Calculated properties

rhombohedral ordered Sn0.5GeSi1.5N4 in #160, neutral Ge-on-Si antisite, 28-atom simulation cell, with respect to the elemental phases by LDA (remark: doubtful: it includes the strain energy of another functional's geometry) → formation energy 2.53 eV
tetragonal Ba2ScO4 (barium scandium oxide) in #139, (100) facet, 10.3 Å thick film by WC (remark: doubtful: it includes the strain energy of another functional's geometry) → surface energy per unit area 0.87 J/m^2
Sc7Rh2Se2 in Imm2 by PET-OMat-S (machine-learned potential) → compression modulus 81 GPa
orthorhombic UAs2 (uranium diarsenide) in #62, (010) facet, 7.6 Å thick film by LDA → work function φ 4.23 eV
stannite Cu2ZnGeSe4 in I-42m, Cr substituting for Cu, 1 in 8 by r2SCAN → a-axis lattice constant 5.601 Å, lattice parameter c 11.29 Å, doped-site bond distance d_avg, averaged over the 4 nearest neighbours 2.508 Å, relative variation of the volume per atom 1.625 %
cubic Laves phase TiCr2, Zr substitutional on Cr, substituted fraction x = 1/16 by r2SCAN → a-axis lattice constant 6.900 Å, doped-site bond distance d_avg, averaged over the 6 nearest neighbours 2.564 Å, relative variation of the volume per atom 3.417 %
orthorhombic UReB4 (uranium rhenium boride) in #65 by PBEsol → calculated band gap 0.00 eV
tetragonal Nb-V-Fe compound NbVFe2 in #123, Ta substitutional on vanadium, substituted fraction x = 1/8 by PBEsol (remark: doubtful: it relaxed to a cell whose proportions differ from the given one's by over 8%) → average DOS within approximately ±0.4 eV of the Fermi level 0.951 states/eV per atom, spin polarization around the Fermi energy -4.93 %, total spin magnetic moment of the cell 3.465 Bohr magnetons, maximum local spin moment 0.266 Bohr magnetons
TaPt in Cmcm, (110) surface, 10.8 Å film by PBEsol → surface energy per unit area 2.43 J/m^2
CuAlTe2 in I-42d, Nb substituting for Cu, 1 in 8 by PBEsol (remark: doubtful) → substitution energy E_sub 3.10 eV
tetragonal ordered Hg0.75Zn0.25Se in #121, neutral missing Se atom, 32-atom simulation cell, with respect to the elemental phases by r2SCAN+SOC (remark: doubtful: it includes the strain energy of another functional's geometry) → formation energy 1.81 eV
triclinic ScIn5CN5 in #1, two solute atoms far from each other by PBEsol (remark: doubtful: the moment doesn't fit the electron count, so bands are partly filled on this k-mesh) → total spin magnetic moment of the cell 1.443 Bohr magnetons, maximum local spin moment 0.507 Bohr magnetons
rhombohedral Ag-Cu-Al compound Ag2CuAl2 in #166, (10-11) facet, 7.4 Å thick film by HSE06 → average DOS within approximately ±0.2 eV of the Fermi level 0.374 states/eV per atom
TiNi5 in Cmmm, (010) surface, 15.8 Å film by PBEsol → work function φ 4.70 eV
Hf4Bi5Sb3 in Fmm2 by OFR2 → mixing energy relative to HfSb2 and HfBi2 in the P4/nmm structure 2.660 meV/atom
orthorhombic CsH2I in #59 by HSE06 → calculated band gap 5.59 eV
LuCuO2 in P63/mmc, Ti substituting for Lu, 1 in 8 by r2SCAN → a-axis lattice constant 3.386 Å, lattice parameter c 11.38 Å, relative variation of the volume per atom -2.379 %
InGaS2 in I4/mcm, neutral S interstitial, 32-atom cell, from the pure elements by HSE06 (remark: doubtful: it includes the strain energy of another functional's geometry) → formation energy 1.82 eV
monoclinic ordered In0.5Ga0.5AlO3 in #15, (100) facet, 8.0 Å thick film by PBEsol → ionization potential (IP) 7.45 eV
tetragonal W-Rh-Zn compound W2Rh3Zn in #123, (110) facet, 7.8 Å thick film by HSE06 → work function φ 4.68 eV
triclinic Ag3AuO4 (silver gold oxide) in #2 by r2SCAN → mean atomic volume 14.9 A^3/atom
tetragonal Mg-Sn-Bi compound MgSnBi2 in #122, Pb substitutional on Sn, dopant: Pb, 25% by TPSSh → calculated largest eigenvalue gap in the neighborhood of the Fermi level 0.304 eV, calculated energy gap between occupied and unoccupied states 0.304 eV
tetragonal SrRu2GeAs in #107, neutral missing Sr atom, 25-atom simulation cell, with respect to the elemental phases by rev-vdW-DF2 (remark: doubtful: it includes the strain energy of another functional's geometry) → formation energy 3.76 eV
orthorhombic ordered In0.6Al0.4P0.6As0.4 in #44, (100) facet, 4.1 Å thick film by HSE06 → surface energy per unit area 0.56 J/m^2
NaMg2InSe4 in I-42m, (100) surface, 9.4 Å film by HSE06 → E_vac − E_CBM 3.89 eV
TiGeO4 in I41md, neutral Ge vacancy, 48-atom cell, from the pure elements by PBEsol → formation energy 10.33 eV
rhombohedral Fe-Co-Ni compound FeCo2Ni2 in #166, (10-11) facet, 8.5 Å thick film by PBEsol → surface energy per unit area 2.83 J/m^2
orthorhombic WNiGe (tungsten nickel germanide) in #62 by r2SCAN → average DOS within approximately ±0.4 eV of the Fermi level 0.432 states/eV per atom
tetragonal Cu2SiSe4 in #121 by WC (remark: doubtful: it includes the strain energy of another functional's geometry) → formation energy per atom -0.14 eV atom⁻¹
orthorhombic Mg-Ir-Zn compound Mg2Ir3Zn3 in #38 by r2SCAN+SOC (remark: doubtful: it includes the strain energy of another functional's geometry) → formation energy per atom -0.29 eV atom⁻¹
LaPd5 in Cmmm by PBEsol → a-axis lattice constant 5.301 Å, lattice constant b 9.187 Å, lattice parameter c 4.413 Å, mass density 10.37 g/cc, avg. NN distance r_NN 2.731 Å, La–neighbour distance averaged over the 18 closest atoms 3.320 Å
tetragonal Cu-Ga-Al compound Cu9GaAl2 in #123, Cd substitutional on Al, substituted fraction x = 1/8 by optPBE-vdW (remark: doubtful: it includes the strain energy of another functional's geometry) → substitution energy E_sub 0.97 eV